First-principles data

## Al2MnO8W (Cmmm), Cd_Al, 1 in every 4 substituted
LDA results
cell spin magnetic moment: 5 μ_B
max. atomic spin moment ms: 2.543 μ_B

## MnGeO3 (C2/c), Ga substituting for Ge, 1 in 8
r²SCAN+rVV10 results
remark: not the ground state
cell spin magnetic moment: 39 μ_B
max. atomic spin moment ms: 4.349 μ_B

## SrCa2Pt (Pnma), neutral Ca interstitial, 32-atom cell
GGA-PBEsol results
remark: doubtful
cell spin magnetic moment: 0.436 μ_B
max. atomic spin moment ms: 0.014 μ_B

## AlAs7Ga5In (R3m), neutral V_Ga (site 2 of 5), 42-site supercell
r²SCAN+D3(BJ)-ATM results
remark: doubtful: the moment doesn't fit the electron count, so bands are partly filled on this k-mesh
cell spin magnetic moment: 1.424 μ_B
max. atomic spin moment ms: 0.208 μ_B

## ordered Ga0.625Al0.375P (Cm), Ge_P (site 4 of 8), 1 in every 16 substituted
LDA results
remark: doubtful: the moment doesn't fit the electron count, so bands are partly filled on this k-mesh
cell spin magnetic moment: 0.548 μ_B
max. atomic spin moment ms: 0.192 μ_B

## Al2Ga4N5P (R3), neutral V_N (site 1 of 3), 24-site supercell
r²SCAN results
cell spin magnetic moment: 0.998 μ_B
max. atomic spin moment ms: 0.075 μ_B

## BrCl2Rb (P63/mmc), Te_Br, 1 in every 8 substituted
GGA-PBEsol results
cell spin magnetic moment: 1.002 μ_B
max. atomic spin moment ms: 0.432 μ_B

## CuF6Rh (R-3), Bi_Rh, 1 in every 4 substituted
r²SCAN results
cell spin magnetic moment: 8 μ_B
max. atomic spin moment ms: 0.938 μ_B

## InAl4P2As3 (Cm), neutral As vacancy (site 3 of 3), 30-atom cell
r²SCAN results
remark: doubtful: the run may have ended in a false, metastable or unconverged electronic or spin state
cell spin magnetic moment: 0.333 μ_B
max. atomic spin moment ms: 0.040 μ_B

## CrN3NbW (Cm), neutral V_Cr, 24-site supercell
HSE12s results
cell spin magnetic moment: 2.093 μ_B
max. atomic spin moment ms: 3.065 μ_B

## BaF4Mg (Cmcm), Au_Mg, 1 in every 4 substituted
r²SCAN results
cell spin magnetic moment: 1 μ_B
max. atomic spin moment ms: 0.627 μ_B

## Hf4S2Se8Zr (P3m1), Ta_Hf (site 4 of 4), 1 in every 12 substituted
r²SCAN+D3(BJ) results
remark: doubtful: the moment doesn't fit the electron count, so bands are partly filled on this k-mesh
cell spin magnetic moment: 0.615 μ_B
max. atomic spin moment ms: 0.264 μ_B

## InN7Sc5Y (R3m), Pb_Sc (site 2 of 5), 1 in every 15 substituted
BEEF-vdW results
cell spin magnetic moment: 0.939 μ_B
max. atomic spin moment ms: 0.212 μ_B

## Cs2MnSnTe4 (P-1), Bi_Mn, 1 in every 4 substituted
r²SCAN results
cell spin magnetic moment: 14 μ_B
max. atomic spin moment ms: 4.523 μ_B

## Al4AsP2Sb (I-4), Se_P (site 1 of 2), 1 in every 8 substituted
HSE results
remark: doubtful
cell spin magnetic moment: 0.000 μ_B
max. atomic spin moment ms: 0.000 μ_B

## Ba2CuO6Te (I4/mmm), Nb_Te, 1 in every 4 substituted
r²SCAN+D3(BJ) results
cell spin magnetic moment: 5 μ_B
max. atomic spin moment ms: 0.810 μ_B